First-principles data

formula	system	method	remark	Bader charge of Ru (ground state) [e]	Bader charge of Ru (with the core hole, counting its charge) [e]
Ru(0001), with a full layer of H in fcc hollows	surface Ru atom (bonded to 2 H and 9 Ru, and to Zr of the adsorbate; level with the adsorbate-free surface's top heavy atom; one of 2 alike) beside intact adsorbed Zr(NMe2)4, coverage 0.99 per nm²	r²SCAN on r²SCAN+rVV10 geometries	partly dissociated, with a bond stretched by over 18%; a bond of the surface opens	-0.07	-0.35